DFT results

LDA run on Hf₂WVO₈ in #65, under biaxial strain of -1% in the (100) plane finished: N(E) within ~0.4 eV of E_F = 0.513 states/eV per atom, spin polarization near the Fermi level = 47.95 %, highest spin moment of any atom = 2.172 μB
PBEsol run on SnGe in #6 finished: N(E) within ~0.4 eV of E_F = 0.086 states/eV per atom
PBE run on WTiV₂O₈ in #10, P = 8 GPa finished: N(E) within ~0.4 eV of E_F = 0.456 states/eV per atom, spin polarization near the Fermi level = 74.33 %, highest spin moment of any atom = 1.337 μB
r²SCAN run on La₃Ru₈B₆ in #69 finished: N(E) within ~0.4 eV of E_F = 0.647 states/eV per atom
MS2 run on Pd₂Ni₆GeSi₇ in #6, uniaxial strain ∥ [010]: -2.25%, transverse dimensions constant finished: N(E) within ~0.4 eV of E_F = 0.276 states/eV per atom
revPBE run on Ti₃Nb₃C₂N₄ in #156 (remark: doubtful) finished: N(E) within ~0.4 eV of E_F = 0.360 states/eV per atom
RPBE run on SnCdO₂ in #6, in the unit cell of SnZnO₂ finished: N(E) within ~0.4 eV of E_F = 0.086 states/eV per atom
PBE run on TiTa₂Al₉ in #69, under biaxial strain of +0.5% in the (001) plane finished: N(E) within ~0.4 eV of E_F = 0.266 states/eV per atom
PBE run on Si2GeSb4 in P21/m finished: N(E) within ~0.4 eV of E_F = 0.339 states/eV per atom
PBE run on Be₃MnAu₃Hg in #146 finished: N(E) within ~0.4 eV of E_F = 0.321 states/eV per atom, highest spin moment of any atom = 3.623 μB
vdW-DF-cx run on Sc₅Al₂P₇ in #12, under biaxial strain of +1% in the (010) plane finished: N(E) within ~0.4 eV of E_F = 0.166 states/eV per atom, energy relative to the unstrained structure = 2.639 meV/atom, mean biaxial stress (tension positive) = 2.299 GPa
PBEsol run on Sr₃Rh₂S₇ in #139 finished: N(E) within ~0.4 eV of E_F = 0.516 states/eV per atom
PBEsol run on Ta₅NbN₆ in #8 (remark: doubtful) finished: N(E) within ~0.4 eV of E_F = 0.113 states/eV per atom
vdW-DF-cx run on ZrMn₄Al₈ in #139, P = 4 GPa finished: N(E) within ~0.4 eV of E_F = 0.636 states/eV per atom
PBE+D3(BJ) run on Sn₃ReS₈ in #187, in the unit cell of Mo₃ReS₈ finished: N(E) within ~0.4 eV of E_F = 0.589 states/eV per atom, spin polarization near the Fermi level = 6.98 %
LAK run on TaNbC2 in P3m1 finished: N(E) within ~0.4 eV of E_F = 0.355 states/eV per atom
PBEsol run on Fe2CoPd in Amm2 finished: N(E) within ~0.4 eV of E_F = 0.923 states/eV per atom, spin polarization near the Fermi level = -65.48 %, highest spin moment of any atom = 2.887 μB
rev-vdW-DF2 run on Zr₅CuSn₃ in #193 finished: N(E) within ~0.4 eV of E_F = 0.799 states/eV per atom
PBE run on Pd₄GeSi in #59, P = 4 GPa finished: N(E) within ~0.4 eV of E_F = 0.457 states/eV per atom
LDA run on IrCo₂Cu₂Al₁₀ in #99, under biaxial strain of +3% in the (001) plane finished: N(E) within ~0.4 eV of E_F = 0.440 states/eV per atom
PBEsol run on LiBi₆Se₈ in #148 finished: N(E) within ~0.4 eV of E_F = 0.413 states/eV per atom
r2SCAN+rVV10 run on Hf₂GeSiTe₈ in #47 finished: N(E) within ~0.4 eV of E_F = 0.541 states/eV per atom
vdW-DF-cx run on NiMnSb in #119 (remark: not the ground state) finished: N(E) within ~0.4 eV of E_F = 0.578 states/eV per atom, highest spin moment of any atom = 3.618 μB [lab value: NiMnSb (half-Heusler, F-43m): ordered moment 3.85 μB (for Mn, spin moment only, XMCD sum rules)]
r²SCAN run on Hf₄ZrTa₅Si₆ in #143 finished: N(E) within ~0.4 eV of E_F = 0.643 states/eV per atom
PBE+D3(BJ) run on VSn₃S₈ in #10, uniaxial strain ∥ [100]: +1.5%, transverse dimensions constant finished: N(E) within ~0.4 eV of E_F = 0.332 states/eV per atom, spin polarization near the Fermi level = 48.09 %, highest spin moment of any atom = 0.777 μB, energy relative to the unstrained structure = 1.845 meV/atom, uniaxial tensile stress (negative in compression) = 1.937 GPa
PBE run on Sb₄Ga₃BN₈ in #6 finished: N(E) within ~0.4 eV of E_F = 0.204 states/eV per atom
PBE run on VCrSe₂ in #12, +1.2% uniaxial strain parallel to [010] finished: N(E) within ~0.4 eV of E_F = 0.617 states/eV per atom, highest spin moment of any atom = 3.418 μB, energy relative to the unstrained structure = 0.581 meV/atom, uniaxial tensile stress (negative in compression) = 1.059 GPa
rev-vdW-DF2 run on Zr₂S₃Te in #31, under biaxial strain of -2% in the (010) plane (remark: doubtful) finished: N(E) within ~0.4 eV of E_F = 0.397 states/eV per atom
rSCAN run on NbCo in #221, +1% uniaxial strain parallel to [111] finished: N(E) within ~0.4 eV of E_F = 0.567 states/eV per atom, highest spin moment of any atom = 1.578 μB
PBEsol run on Hf₃Zr₃Al₆C₁₀ in #164, uniaxial strain ∥ [0001]: -3%, transverse dimensions constant finished: N(E) within ~0.4 eV of E_F = 0.092 states/eV per atom, energy relative to the unstrained structure = 13.73 meV/atom, uniaxial tensile stress (negative in compression) = -12.32 GPa
r²SCAN run on Hf₂TiN₃ in #12, ordered, space group Immm finished: N(E) within ~0.4 eV of E_F = 0.371 states/eV per atom
LDA run on TiSn3S4Se4 in C2/m finished: N(E) within ~0.4 eV of E_F = 0.343 states/eV per atom